Computed values

| compound | space group | theory | result |
|---|---|---|---|
| hexagonal CdRh3MgLi | P-6, hexagonal | PBE | calculated density 8.26 g/cc; E_compound − E_competing phases 91 meV/atom; E_coh 3.69 eV atom⁻¹; density of states at the Fermi level 0.53 per eV per atom |
| hexagonal AlTaSc2C2 | P6_3/mmc, hexagonal | r2SCAN | formation energy per atom -0.72 eV atom⁻¹ |
| orthorhombic ZnGeAsP | Pmc2_1, orthorhombic | a calculation of effective masses (r2SCAN on HSE06's structure, without spin-orbit coupling) | average hole effective mass 0.35 m_e; electron DOS mass 0.37 m_e; m*_e along the lightest axis 0.12 m_e; electron effective mass in the heaviest direction 0.41 m_e; CB to CB+1 separation ΔE at the CBM k-point 0.34 eV; hole DOS mass 0.50 m_e |
| HgXe3 | P63/mmc | HSE06 | calculated band gap 5.05 eV |
| orthorhombic silver dicyanamide | Cmcm, orthorhombic | optB86b-vdW | calculated band gap 2.63 eV |
| tetragonal niobium arsenide | I4_1md, tetragonal | r2SCAN | formation energy per atom -0.79 eV atom⁻¹ |
| tetragonal YLaS | P4/nmm, tetragonal | r2SCAN | mean atomic volume 28.1 A^3/atom |
| Si10N13 | P-6 | an independent-particle absorption spectrum (r2SCAN+rVV10, shifted to HSE06's gap) | Δn at 589 nm 0.009; real refractive index (589 nm) 2.04; calculated absorption onset offset E_onset − E_g 0.30 eV |